Simulation summary

- Ag1 Cu3 Nb2 [P-6m2]: HSE06 hybrid DFT average volume per atom 15 Å3/atom